Task: estimate the HSE06-D3(BJ)//r²SCAN+rVV10 with a CCSD(T) cluster correction result for the reaction H* + Cl* → HCl(g) (recombinative desorption) at neighbouring atoms of two dimers in one row (Si-H and Ge-Cl) on otherwise H-covered Si(001)-2×1 (2.36 nm² cell) (remark: r2SCAN+rVV10 missed its lab check on barriers; a lower path may exist; the saddle may be that of another motion).
Answer: activation barrier 2.73 eV and reverse barrier (from the adsorbed products) 0.01 eV

Q: What does r²SCAN+rVV10 give for the reaction Hf(MeCp)2Me2 → Hf(MeCp)2Me* + Me* (opening one of the surface's Si-Si bonds; Hf(MeCp)2Me2 = dimethylbis(methylcyclopentadienyl)hafnium) on Si(100)-(2×1), with one H on each dimer atom (1.18 nm² cell) (remark: this method missed its lab check on barriers; a lower path may exist; a structure isn't fully relaxed; crowded by its periodic images)?
A: The activation barrier (from the adsorbed state) is 1.75 eV and the transition-state energy (relative to the separated reactants) is 1.19 eV.

Q: What does RPBE//r²SCAN+rVV10 give for the reaction MoCl5 → MoCl3* + Cl* + Cl* (in which further bonds part too) on bare TiSi2 (C54) (001) (1.57 nm² surface unit cell) (remark: r2SCAN+rVV10 missed its lab check on barriers; other bonds change too; the slab has a lower form)?
A: The activation barrier (from the adsorbed state) is 0.14 eV and the transition-state energy (relative to the separated reactants) is -5.03 eV.

Task: estimate the r²SCAN+rVV10 result for the ligand transfer F* + SiCl3(CH3) → Cl* + SiFCl2(CH3), which hands Cl to a top Zn atom (originally bonded to 4 F and 1 O) on fluorinated wz-ZnO(10-10), 11.9 F nm⁻² (surface unit cell of 1.34 nm²) (remark: this method missed its lab check on barriers; the surface is metastable, as it has a lower form).
Answer: activation barrier (from the adsorbed state) 0.54 eV, transition-state energy (relative to the separated reactants) -0.07 eV, reverse barrier (from the adsorbed products) 1.00 eV and overall barrier (largest rise from any state to a later one, desorption included) 0.54 eV

Task: estimate the RPBE//r²SCAN+rVV10 result for the reaction Mo(NMe2)4 → Mo(NMe2)3* + NMe2* (Mo(NMe2)4 = tetrakis(dimethylamido)molybdenum) on clean (0001) surface of cobalt (0.84 nm² surface unit cell) (remark: r2SCAN+rVV10 missed its lab check on barriers; crowded by its periodic images).
Answer: activation barrier (from the adsorbed state) 0.43 eV and transition-state energy (relative to the separated reactants) 1.20 eV

Task: estimate the optB88-vdW//r²SCAN+rVV10 result for the reaction Ru(tmm)(CO)3 → RuC7H6O3* (in which the surface's Si-N bond parts; Ru(tmm)(CO)3 = tricarbonyl(trimethylenemethane)ruthenium) on amorphous Si2N2O with 1.7 NH2, 3.4 OH and 3.4 NH per nm² (1.18 nm² cell) (remark: r2SCAN+rVV10 missed its lab check on barriers; its edge-sharing tetrahedra may be unusually reactive; one patch of a glass that a learned potential made; the slab has a lower form).
Answer: activation barrier (from the adsorbed state) 2.15 eV and transition-state energy (relative to the separated reactants) 1.29 eV

Task: estimate the ωB97M-V//r²SCAN+rVV10 result for the reaction O-H* + HfCl4 → O-HfCl3* + HCl (first ligand exchange) on hydroxylated α-Al2O3(1-102), with 4.1 terminal OH and 4.1 bridging OH per nm² (surface cell area 1.22 nm²) (remark: r2SCAN+rVV10 missed its lab check on barriers).
Answer: activation barrier (from an intermediate) 1.81 eV, transition-state energy (relative to the separated reactants) -2.17 eV, reverse barrier (from an intermediate) 1.73 eV and overall barrier (largest rise from any state to a later one, desorption included) 1.96 eV

Task: estimate the RPBE//r²SCAN+rVV10 result for the etch step *Ga + *OH + HCl(g) → *Ga-Cl + H2O(g) (HCl turning OH into H2O) on (0001) surface of GaN with three quarters of the topmost gallium atoms capped by OH and the remainder by H2O (surface unit cell of 1.05 nm²) (remark: not checked against measurements; a higher saddle may lie on the way; other bonds change too; the polar slab has an unscreened field; the saddle covers only a later part of the step; the saddle may be that of another motion; the surface is metastable, as it has a lower form).
Answer: activation barrier (from the start of the path) 0.25 eV and transition-state energy (relative to the separated reactants) 0.16 eV